{"formula": "Σ3 (111)[11̄0] symmetric tilt CSL boundary in CsCl-type NiAl with Ni substituted by Al", "case": "antisite coverage of 1 atom per 0.57 nm²", "xc": "r²SCAN", "remark": "not checked against measurements; a lower, rearranged form isn't counted", "Rice-Wang embrittlement energy per antisite atom, negative if embrittling, antisite atom at the most stable site of either fracture surface [eV]": -1.20, "antisite-induced change in the work of separation per area, most stable site on either fracture surface [J/m²]": -0.34, "antisite segregation energy to the free surface relative to a substitutional site in bulk NiAl, most stable site on either fracture surface (negative if bound) [eV]": -1.90}
{"formula": "Ti substituting for Si at the coincidence interface of C54 TiSi2(001) with bcc Ta(110)", "case": "one antisite atom per 1.18 nm², matched at 6:15 surface cells, rotated by 10.7°, Ta strained by 1.6% and 0.2%, with a the shortest axis and c the longest", "xc": "r²SCAN", "remark": "this method missed its lab check; an idealized interface, with no sites tried inside the Ta; the conductor would break within itself first", "Rice–Wang ΔW_sep per antisite atom, antisite on the Ta fracture surface, negative means embrittling [eV]": 2.81, "change in the work of separation per area (antisite atom on the Ta fracture surface) [J/m²]": 0.38}